Simulation summary

CuPdSn$_2$ [P-3m1] by DFT (r2SCAN) → energy relative to the most stable decomposition products 8 meV/atom, total density of states (TDOS) at E$_F$ 0.31 per eV per atom
OSn [Pmc2$_1$] by optB86b-vdW → energy relative to the most stable decomposition products 72 meV/atom